MoVGaO7 (space group P-1) | r²SCAN+U | magnetic moment per atom: 0.00 Bohr magnetons per atom
CuIrGd (space group Pnma) | r2SCAN (remark: the magnetic order is undecided) | magnetic moment per atom: 2.37 Bohr magnetons per atom
wurtzite HgSe | HSE06+D3 | magnetic moment per atom: 0.00 Bohr magnetons per atom
ScTe (space group P63/mmc) | PBEsol | magnetic moment per atom: 0.00 Bohr magnetons per atom
RbSeS4 (space group P-1) | r²SCAN+rVV10 | magnetic moment per atom: 0.00 Bohr magnetons per atom
Sn3SrSe4 (space group R-3m) | r²SCAN+rVV10 | magnetic moment per atom: 0.00 Bohr magnetons per atom
NaLi16Tl15Zn16S32 (space group P1) | r²SCANh | magnetic moment per atom: 0.00 Bohr magnetons per atom
CoY2Si2 (space group C2/m) | r2SCAN (remark: the magnetic order is undecided) | magnetic moment per atom: 0.26 Bohr magnetons per atom
NaBaSn (space group Pnma) | r²SCAN+rVV10 (remark: the magnetic order is undecided) | magnetic moment per atom: 0.00 Bohr magnetons per atom
α-Pt3Nb | PBEsol | magnetic moment per atom: 0.00 Bohr magnetons per atom
Be8Ge8SbAs3P12 (space group C2) | r²SCANh | magnetic moment per atom: 0.00 Bohr magnetons per atom
Cr6CN2 (space group P-31m) | r2SCAN | magnetic moment per atom: 0.00 Bohr magnetons per atom
TiIn20Au3Se32 (space group Fmm2) | r²SCAN+rVV10 (remark: the magnetic order is undecided) | magnetic moment per atom: 0.00 Bohr magnetons per atom
Ga4GeSb2Se (space group I-42m) | HSE06+D3 | magnetic moment per atom: 0.00 Bohr magnetons per atom
AlCu2S3 (space group Cc) | r²SCAN+rVV10 | magnetic moment per atom: 0.00 Bohr magnetons per atom
Ni15Zn4Ge (space group P4/mmm) | r2SCAN | magnetic moment per atom: 0.32 Bohr magnetons per atom